First-principles data

DFT-LDA predicts that MgAg2ZrSe4 (space group I-4) (+1.2% biaxial strain in the (001) plane) (remark: doubtful) has a CBM effective mass of 1.27 m_0.
DFT (PBEsol) gives N4Rb2TiW (space group I-4, tetragonal) (+2% biaxial strain parallel to (001)) a CBM effective mass of 0.56 m_0.
TASK predicts that Li2NbS4V (space group P-6m2, hexagonal) (remark: doubtful: the result may have an error that comes from the set-up or the analysis) has a CBM effective mass of 0.81 m_0.
MGGAC gives Br4Na2Zn (space group Cmmm, orthorhombic) a CBM effective mass of 0.49 m_0.
rVV10 predicts that C7H8S (space group P21) (+3.6% biaxial strain in the (010) plane) has a CBM effective mass of 1.37 m_0.
r2SCAN meta-GGA predicts that NaSScSe (space group R3m, rhombohedral) has a CBM effective mass of 0.68 m_0.
r2SCAN meta-GGA predicts that LaO4Ta (space group Pbca, orthorhombic) (+1.2% biaxial strain parallel to (001)) has a CBM effective mass of 0.68 m_0.
r2SCAN meta-GGA gives Ga4AlPN6 (space group R3) a CBM effective mass of 0.49 m_0.
vdW-DF-cx gives zinc-blende AlN (pressurized to 12 GPa) a CBM effective mass of 0.36 m_0.
HSE06 hybrid DFT predicts that Ag2GeO4Pb (space group I222, orthorhombic) has a CBM effective mass of 0.67 m_0.
DFT (PBEsol) gives Ga2Al3AsSb4 (space group Cm) (+2% uniaxial strain along [010], other dimensions held) a CBM effective mass of 0.04 m_0.
mBJ gives AgBa2GaO4 (space group P4/mmm, tetragonal) a CBM effective mass of 0.37 m_0.
rSCAN predicts that an isolated sheet of BiIO (in-plane strain: +2.25%, biaxial) has a CBM effective mass of 0.19 m_0.
HSE06 hybrid DFT predicts that As3Be4Cs (space group P4/mmm, tetragonal) (+1.5% uniaxial strain parallel to [001]) has a CBM effective mass of 0.35 m_0.
HSE06 hybrid DFT predicts that K3Na2AuO2Te (space group P-4m2) (+1% biaxial strain in the (001) plane) has a CBM effective mass of 1.00 m_0.
rVV10 gives Br (space group Cmce, orthorhombic) (pressurized to 4 GPa) a CBM effective mass of 0.96 m_0.
r2SCAN meta-GGA gives C2CuN3 (space group Cmcm, orthorhombic) a CBM effective mass of 0.37 m_0.
DFT (PBEsol) gives powellite (CaMoO4) (+1.6% biaxial strain parallel to (100)) a CBM effective mass of 2.57 m_0.
r2SCAN meta-GGA predicts that KSbTe2 (space group R3m, rhombohedral) has a CBM effective mass of 0.16 m_0.
SG4 gives Ba2GaInO5 (space group Cm, monoclinic) a CBM effective mass of 0.32 m_0.
r²SCAN+D3(BJ) predicts that C6Al2Cl10N2S4 (space group P-1) (at 1 GPa) (remark: doubtful) has a CBM effective mass of 1.89 m_0.
r²SCAN+D3(BJ) gives Ga4SSe3 (space group P6_3mc, hexagonal) (pressurized to 1.5 GPa) a CBM effective mass of 0.39 m_0.
DFT-LDA predicts that C32H30O8S2 (space group P-1) (remark: doubtful: the k-points may have missed a band edge, or a crossing of bands) has a CBM effective mass of 4.10 m_0.
r²SCAN+rVV10 predicts that Br3CdLi (space group C2/m, monoclinic) has a CBM effective mass of 0.38 m_0.
DFT (PBEsol) gives Cd2AsN3 (space group Cmc21) a CBM effective mass of 0.10 m_0.
HSE06 hybrid DFT predicts that MgPdO3 (space group P63/mmc) has a CBM effective mass of 1.36 m_0.
r²SCAN+rVV10 predicts that GaSbSe (space group Cm, monoclinic) (remark: doubtful) has a CBM effective mass of 0.56 m_0.
AM05 gives ScAgSe2 (space group P-3m1) (+0.75% biaxial strain in the (10-10) plane) (remark: doubtful) a CBM effective mass of 0.43 m_0.
HISS gives C8H12 (space group C2/c, monoclinic) (pressurized to 2 GPa) (remark: doubtful) a CBM effective mass of 1.20 m_0.
r2SCAN meta-GGA gives MnNiTe2O8 (space group P-3m1) (remark: doubtful) a CBM effective mass of 1.96 m_0.
r²SCAN+D3(BJ) predicts that In2AlTeSe2 (space group Cm) (-2% biaxial strain in the (001) plane) (remark: doubtful) has a CBM effective mass of 0.38 m_0.
r²SCAN+D3(BJ)-ATM predicts that C22H18N4O6S2 (space group P2_1/c, monoclinic) (remark: doubtful) has a CBM effective mass of 4.66 m_0.